Calculated properties

With harmonic transition-state theory on optB88-vdW//rev-vdW-DF2, we obtain for the reaction MoHCp2Cl* → MoCp2Cl* + H* on Mo(110) (remark: the same calculation in rev-vdW-DF2 missed its lab check on barriers; an adsorbate's ring lies on the surface, and has nearly left its metal) a log10 of the forward rate constant in s⁻¹ at 200 °C of 11.2, a log10 of the forward rate constant in s⁻¹ at 300 °C of 11.5, a log10 of the forward rate constant in s⁻¹ at 400 °C of 11.8 and a 300 °C reverse rate constant per site at unit coverages, log10(k/s⁻¹) of 11.7.

With harmonic transition-state theory on rev-vdW-DF2, we obtain for the reaction Ru(CH2CHCHCH2)(PhEt)* + O* → Ru(CH2CHCCH2)(PhEt)* + OH* on Ru(10-15) precovered with 5.9 O per nm² (1.69 nm² cell, PhEt: ethylbenzene) (remark: this method missed its lab check on clean surfaces' barriers; the layer rearranges into a higher form than its reference, and a lower one may exist; the search may have missed a lower arrangement of the layer; may be too fast, as any rise to the separated fragments isn't counted) a base-10 logarithm of the per-site forward rate constant in s⁻¹ at 200 °C and unit coverages of -4.0, a base-10 logarithm of the per-site forward rate constant in s⁻¹ at 300 °C and unit coverages of -1.0 and a base-10 logarithm of the per-site forward rate constant in s⁻¹ at 400 °C and unit coverages of 1.1.